Computed values

Cs3KHf2O6 (#11)
functional: Boltzmann equation in the hybrid HSE06
off-diagonal share of the lattice thermal conductivity at 300 K in an HSE06 BTE calculation: 35.00 %
anisotropy factor κ_lat(max)/κ_lat(min) at T = 300 K from the BTE with the HSE06 hybrid functional: 3.46
smallest principal value of the HSE06 BTE lattice thermal conductivity tensor at 300 K: 0.42 W/mK
average phonon linewidth-to-frequency ratio at 300 K from the Boltzmann transport equation with HSE06: 7.20 %
average lattice thermal conductivity at 300 K (HSE06): 0.79 W/mK